Simulation summary

crystal; symmetry; system; theory; remark; γ_surf [J/m2]; experiment
Ca₂Ag₇; Cmcm, No. 63; (001)-oriented surface, 14.3 Å thick; SCAN; doubtful: it includes the strain energy of another functional's geometry; 0.88; -
RuAl₂; I4/mmm, No. 139; (110)-oriented surface, 4.5 Å thick; GGA-PBEsol; doubtful: it includes the strain energy of another functional's geometry; 2.00; -
face-centered cubic Ti; -; (110)-oriented surface, 8.6 Å thick; GGA-PBE; doubtful: it includes the strain energy of another functional's geometry; 1.85; Ti (P63/mmc): mean surface energy 1.7 J/m²
Ga₄AlP₅; I4̄m2, No. 119; (100)-oriented surface, 5.8 Å thick; GGA-PBE; -; 0.83; -
alpha-Li₂O; -; (111)-oriented surface, 16.0 Å thick; PBE+D3; doubtful: it includes the strain energy of another functional's geometry; 1.06; -
low cristobalite (SiO₂); -; (100)-oriented surface, 10.1 Å thick; GGA-PBEsol; -; 2.05; SiO2 (phase not stated): mean surface energy 0.307 J/m² (silica)
HfSi₄C₅; I4̄, No. 82; (100)-oriented surface, 10.6 Å thick; MS2; doubtful: it includes the strain energy of another functional's geometry; 3.67; -
rock-salt TiC; Fm3̄m, No. 225; (001)-oriented surface, 10.7 Å thick; r2SCAN+rVV10; doubtful: it includes the strain energy of another functional's geometry; 2.09; TiC (Fm-3m): mean surface energy 1.19 J/m² (face)
CoNiSi₂; Pmm2, No. 25; (110)-oriented surface, 8.6 Å thick; r2SCAN+rVV10; doubtful: it includes the strain energy of another functional's geometry; 1.67; -
InCu₃O₂; P2, No. 3; (100)-oriented surface, 13.6 Å thick; MACE-MPA-0+D3(BJ) (machine-learned potential); -; 0.77; -
hexagonal NiSe; P6₃/mmc, No. 194; (101̄0)-oriented surface, 6.3 Å thick; r²SCAN; -; 0.46; -
TiMo; Cmmm, No. 65; (010)-oriented surface, 4.6 Å thick; LDA; -; 2.59; -
BaSeS; Cc; (010) surface, 9.8 Å film; GGA-PBE; -; 0.50; -
Pd₅Ni; P3̄m1, No. 164; (101̄0)-oriented surface, 9.6 Å thick; GGA-PBE; -; 1.54; -
face-centered cubic Co; -; (001)-oriented surface, 15.8 Å thick; WC; doubtful: it includes the strain energy of another functional's geometry; 2.90; Co (Fm-3m): mean surface energy 2.282 J/m² (high temperature, near melting point)
In₃GaN₄; R3m, No. 160; (112̄0)-oriented surface, 5.2 Å thick; GGA-PBEsol; -; 1.48; -